Calculated properties

Within r2SCAN, SnCa2Ge3O9 [P-1] is found to have a magnetic moment of 0.00 μB/atom.
Within r2SCAN, CoTe2 [Pbcn] is found to have a magnetic moment of 0.33 μB/atom.
Na2LiGe3SeS5 [P-1] was studied in HSEsol, where its magnetic moment equals 0.00 μB/atom.
Within PBEsol, IrPt3Si2 [P-4m2] is found to have a magnetic moment of 0.00 μB/atom.
Within r2SCAN, Au4Y [I4/m] is found to have a magnetic moment of 0.00 μB/atom.
Within r2SCAN, Cd18Zr36N19 [Amm2] is found to have a magnetic moment of 0.00 μB/atom.
BiTa6HfNa [P4/nmm] was studied in r2SCAN, where its magnetic moment equals 0.00 μB/atom.
Within r2SCAN, Ni2MgH3 [I4/mmm] is found to have a magnetic moment of 0.00 μB/atom.
W2TaB2 [P4/mbm] was studied in r2SCAN, where its magnetic moment equals 0.00 μB/atom.
CrLiF6 [Pna21] was studied in r2SCAN+U+rVV10 (remark: the magnetic order is undecided), where its magnetic moment equals 0.12 μB/atom.
Within HSE06, ZnS2 [Pnnm] is found to have a magnetic moment of 0.00 μB/atom.
Within r2SCAN, Ca2NF [I41/amd] is found to have a magnetic moment of 0.00 μB/atom.
Within r2SCAN+rVV10, Rb3CoSe3 [Cmce] is found to have a magnetic moment of 0.00 μB/atom.
Within r2SCAN, Nb2CuAl3 [R-3m] is found to have a magnetic moment of 0.00 μB/atom.
Within r2SCAN+rVV10, BaHfN2 [P21/c] is found to have a magnetic moment of 0.00 μB/atom.
orthorhombic W3Y2O12 was studied in r2SCAN+U, where its magnetic moment equals 0.00 μB/atom.
Cu5S3 [P63/mmc] was studied in PBEsol, where its magnetic moment equals 0.00 μB/atom.
CuLiP2O6 [C2/c] was studied in r2SCAN, where its magnetic moment equals 0.00 μB/atom.
Within r2SCAN, Sc4Ru4Ga [I4mm] is found to have a magnetic moment of 0.00 μB/atom.
BeOs2Si2 [I4/mmm] was studied in PBEsol, where its magnetic moment equals 0.00 μB/atom.
Zn7Mg3Li10N10 [Pmn21] was studied in r2SCAN, where its magnetic moment equals 0.00 μB/atom.
Within r2SCAN, antifluorite Ca2Si is found to have a magnetic moment of 0.00 μB/atom.
Within HSE06+D3, W2HgTe4 [R-3m] is found to have a magnetic moment of 0.00 μB/atom.
Within r2SCAN, Mg12TeS11 [P2/m] is found to have a magnetic moment of 0.00 μB/atom.
Co8IO31FS7 [Cm] was studied in r2SCAN+U, where its magnetic moment equals 0.00 μB/atom.
Within r2SCAN, Ni2Co3La [P6/mmm] (remark: the magnetic order is undecided) is found to have a magnetic moment of 0.85 μB/atom.
HfTi2O6 [C2/c] was studied in HSE06, where its magnetic moment equals 0.00 μB/atom.
CrSn2O4(PO4)2 [P-1] was studied in r2SCAN+rVV10, where its magnetic moment equals 0.00 μB/atom.
Cu4NaK3Se4 [Pmm2] was studied in optB86b-vdW, where its magnetic moment equals 0.00 μB/atom.
InZn2CuTe2Se2 [C2] was studied in r2SCAN+rVV10, where its magnetic moment equals 0.00 μB/atom.
La2Ba2GeS3 [Pmma] was studied in r2SCAN+rVV10, where its magnetic moment equals 0.00 μB/atom.
Within r2SCAN, CaSr8BaSi4Se8 [R-3m] is found to have a magnetic moment of 0.00 μB/atom.